When an unsupported (010) nanosheet comprising 6 cationic layers of m-ZrO2 (P21/c) (at -1.5% biaxial strain, bare) is calculated with one-shot HSE06 on r2SCAN+rVV10 orbitals and geometries (remark: this method missed its lab check; the k-mesh can miss a band edge), the bulk-referenced ionization potential (average of the two surfaces) is 8.99 eV.

We ran r2SCAN+rVV10 on a free-standing HfO2 slab (parent phase: tetragonal P42/nmc, orientation: (100), cation layers: 8) (indexed on a 3.6 × 3.6 × 5.2 Å cell, with 2 H2O taken up on each face per 37 Å² cell) (remark: not checked against measurements; sensitive to the arrangement of H; the k-mesh can miss a band edge) and found that its ionisation potential averaged over the two faces is 5.41 eV, its average electron affinity (EA) of the top and bottom surfaces is 0.82 eV and its calculated bandgap energy (counting any surface states) is 4.58 eV.

When an unsupported 4-cation-layer (111) slab cleaved from ferroelectric o-Hf0.5Zr0.5O2 (Pca21) (polar axis c, Hf and Zr in alternate planes, with 1 × (F⁻ added on the positive face and O replaced by F on the negative face) per 45 Å² cell) is calculated with r2SCAN+rVV10 (remark: the same calculation in HSE06 missed its lab check; the k-mesh can miss a band edge), the E_vac − E_VBM(bulk) at the positive polar surface is 7.63 eV and the depth of the bulk valence band maximum below the vacuum level of the negative polar face is 7.25 eV.